Simulation summary

1. PtNiCu2 (No. 123): GGA-PBEsol enthalpy of formation -0.06 eV/atom